Simulation summary

When Mg-for-Co substitution at the coincidence-site-lattice interface of CoSi2(111) (Si-terminated) and TaN(0001) (WC-type, N-terminated) (one impurity atom per 0.86 nm², near-coincidence match of 7:12 surface cells, in-plane rotation 10.9°, misfit accommodated by straining TaN -2.2% and -2.2%) is calculated with r2SCAN meta-GGA (remark: not checked against measurements; an idealized interface, with no sites tried inside the TaN; may depend strongly on the coverage; a lower structure may exist; the clean interface may be only metastable; the solute relaxes over 1 Å off that site), the segregation energy from its most stable form, off the lattice sites beside an empty Co site, in bulk CoSi2 (negative if bound) (most stable site) is -3.53 eV.